Computed values

Compound & Symmetry & Theory & Shear modulus [GPa] & Young's modulus [GPa] \\
\hline
Sc2TeS2 & Fddd, #70 & r²SCAN & 33 & 83 \\
tetragonal NaGdW2O8 & I-4, #82 & r2SCAN+U+rVV10 & 35 & 92 \\
Ge4Se9 & Pca21, #29 & r2SCAN+rVV10 & 10 & 24 \\
V4C3H & R-3m, #166 & r²SCAN & 181 & 445 \\
Ni8Ge & I4/mmm, #139 & r²SCAN & 90 & 237 \\
Rh8Zn5B4 & Cmmm, #65 & r²SCAN & 87 & 230 \\
MnCo5Ga2 & R-3m, #166 & r²SCAN & 95 & 245 \\
K2SnSe3 & Cmce & r2SCAN+rVV10 & 13 & 32 \\
Al5O3N3 & Pmm2, #25 & r²SCAN & 71 & 180 \\
BaLa2O4 & Fd-3m & r²SCAN & 28 & 76 \\
NiIrP & Pnma, #62 & r²SCAN & 63 & 163 \\
beta-Ba2TiO4 & - & r²SCAN & 32 & 82 \\